When Y2InCu3O6 in C2/m (at 4 GPa) is calculated with r²SCAN, the maximum first-shell bond length around oxygen is 1.801 Å and the ΔV/V is -2.964 %.
We ran PET-OMAD-S (machine-learned potential) on BaNiSn3 in I4mm, #107 (-1% biaxial strain in the (001) plane) and found that its average volume per atom is 24.6 A^3/atom.
When As2BaGe2Rh4Sr in Amm2, #38 is calculated with mBEEF (remark: doubtful: it includes the strain energy of another functional's geometry), the formation energy is -0.91 eV atom⁻¹.
When AsCuFSr in P4/nmm, #129 (+3.38% shear strain between [100] and [001]) is calculated with LDA, the calculated bandgap is 0.00 eV.
When K2CaPbBr6 in R3 is calculated with LC-ωPBE+SOC, the calculated bandgap is 8.65 eV.
When Ag2BaRh in R3m, #160 is calculated with GGA-PBEsol (remark: without LO-TO splitting), the ω_max(Γ) is 193 cm-1.
We ran r2SCAN+rVV10 on BIr6Y2 in Fm-3m, #225 and found that its average volume per atom is 15.2 A^3/atom.
When Al2B2CaO7 in R32, #155 (at 2 GPa) is calculated with HSE, the calculated smallest direct gap is 6.592 eV.
When TaWNb2P4 in Fmm2 is calculated with r²SCAN, the density ρ is 9.023 g/cm³, the nearest-neighbor distance averaged over all atoms is 2.499 Å, the a is 6.551 Å, the unit-cell edge length b is 6.608 Å, the unit-cell parameter c is 11.47 Å and the average of the 6 shortest interatomic distances from the Nb site is 2.525 Å.
We ran HSE on Cu3Ti2 in C2/m, #12 (on the lattice of Ti2Pd3) (remark: doubtful: it relaxed to a cell whose proportions differ from the given one's by over 8%) and found that its calculated bandgap is 0.00 eV.
We ran PET-OMat-S (machine-learned potential) on hexagonal CoGeMn in P63/mmc, #194 and found that its average volume per atom is 12.3 A^3/atom.
We ran r2SCAN+rVV10 on CsKTe in P42/mmc (remark: doubtful: it includes the strain energy of another functional's geometry) and found that its formation energy is -1.18 eV atom⁻¹.